Simulation summary

cubic Ti2RuOs (space group Fm-3m)
functional: MACE-MPA-0 (machine-learned potential)
energy of mixing from TiOs and TiRu in the Pm-3m structure: 0.786 meV/atom